With DFT-r2SCAN, we obtain for an O atom (bonded to 1 In, 1 Ga and 1 Zn; 3.72 Å from the defect) at an O vacancy holding two H (charge +2; as one H on metal and a hydroxyl; the missing O was bonded to 1 In, 1 Ga and 2 Zn; nearest metals Ga at 1.9 Å, Zn at 2.1 Å, Zn at 2.5 Å, In at 2.6 Å and Ga at 3.5 Å) in a-InGaZnO₄ model prepared by cooling at 3 K/ps (remark: such values missed their lab check; a learned potential made the glass; includes a lasting rearrangement of the glass) a ¹⁷O C_Q of 4.34 MHz and an electric field gradient asymmetry parameter of 0.58.